First-principles data

When an Ag_{Cu} center (site 1 of 2) in ordered CuIn0.5Al0.5O2 in Pmma (1/8 substitution) is calculated with PBEsol, the substitution energy is 0.49 eV.

We ran r2SCAN+rVV10 on a Se_{Zn} center in zinc metasilicate ilmenite (1/8 substitution) and found that its substitution energy is 6.23 eV.

We ran SevenNet-l3i5 (machine-learned potential) on Pb substituting for Cu in Cu2SnTe3 in Imm2 (1 in 10) and found that its substitution energy is 0.33 eV.

When a Br_{Te} center in Cs2TeI4 in I4/mmm (1/4 substitution) is calculated with r2SCAN+D3(BJ) (remark: doubtful: it includes the strain energy of another functional's geometry), the substitution energy is 1.25 eV.

We ran r2SCAN on Zn substituting for In (6-fold site) in Ni3AgIn2 in P-6m2 (1 in 12) and found that its substitution energy is 0.58 eV.

We ran PBEsol on a Ni_{Cu} center in CaCuSn in P4/nmm (1/8 substitution) and found that its substitution energy is -0.08 eV.

When a Cu_{Ni} center in V7Ni in Im-3m (1/4 substitution) is calculated with HSE06, the substitution energy is 0.97 eV.

When Ge substituting for Nb in Nb2AlC MAX phase in P63/mmc (1 in 16) is calculated with PBEsol, the substitution energy is 4.07 eV.

We ran PBEsol on P substituting for C (site 2 of 3) in Hf4Zr3C3N4 in Cm (1 in 9) and found that its substitution energy is 1.11 eV.

When an As_{Bi} center in BiInS3 in Pnma (1/8 substitution) is calculated with PBEsol, the substitution energy is 0.71 eV.

When a Sc_{Zr} center in Zr2Pd9Zn in P4/mmm (1/4 substitution) is calculated with r2SCAN+SOC (remark: doubtful: it includes the strain energy of another functional's geometry), the substitution energy is 0.04 eV.

We ran PET-OMAD-S (machine-learned potential) on a Zr_{Sr} center in Sr4YSe5 in I4/m (1/16 substitution) and found that its substitution energy is 2.51 eV.

We ran MACE-MPA-0 (machine-learned potential) on an Ir_{Pt} center in MgCu2-type YbPt2 (1/16 substitution) and found that its substitution energy is 0.82 eV.

We ran HSE06 on a Hf_{Mo} center in A15 Mo3Sn in Pm-3n (1/24 substitution) and found that its substitution energy is -0.69 eV.

When an As_{Te} center (site 1 of 3) in magnesium telluride in R3m (1/21 substitution) is calculated with PET-OMat-S+D3(BJ) (machine-learned potential), the substitution energy is 1.18 eV.

We ran optB88-vdW on a Ru_{Rh} center (11-fold site) in ScRh6P4 in P-6 (1/18 substitution) (remark: doubtful: it includes the strain energy of another functional's geometry) and found that its substitution energy is 0.21 eV.